HISS run on FeRuCoNi (Fmmm) finished: DOS within ~0.4 eV of EF = 0.316 states/eV per atom, spin polarisation near the Fermi level = -22.69 %, max. atomic spin moment ms = 3.276 μB
HSE06 run on BaPtAl2 (R3m), (11-20) surface, 6.5 Å film (remark: doubtful: it includes the strain energy of another functional's geometry) finished: surface formation energy = 0.88 J/m2
PET-OMat-S (machine-learned potential) run on (1 1 0)-oriented Mn2ZnGa surface (Fm-3m), 6.2 Å film finished: surface formation energy = 1.32 J/m2
r²SCAN+D3(BJ)-ATM run on Sn5TeSe5 (P-1) finished: DOS within ~0.4 eV of EF = 0.393 states/eV per atom
HSE06 run on Au7Ag6 (R-3m) finished: theoretical band gap = 0.00 eV
r2SCAN run on (11-20)-oriented CdGa2HfO6 surface (P-3m1), 6.8 Å film finished: surface formation energy = 0.96 J/m2
r2SCAN run on V5Ni (Cmmm) finished: theoretical band gap = 0.00 eV
r2SCAN run on (11-20)-oriented LaPt4CuGa2 surface (R-3m), 8.5 Å film finished: ⟨dNN⟩ = 2.598 angstrom, separation of the film's two opposite outermost atomic planes = 6.573 angstrom, closest atom–atom distance = 2.486 angstrom